First-principles data

Formula & Case & Functional & Remark & net Rh deposition per ALD cycle at 400 °C [atoms/nm²] \\
\hline
thermal ALD of Rh on Rh(111) from Rh(EtCp)(CO)2, then O2 & doses: 10 Pa for 2 s then 100 Pa for 10 s, with 5 s purges & a mean-field microkinetic model on optB88-vdW//rev-vdW-DF2 (worse than guessing on published processes) & this model missed its lab check; the model has no sink for the precursor's carbon, so any that stays limits growth; unlimited, CVD-like growth from an endless supply of gas, with solid C favoured & 92 \\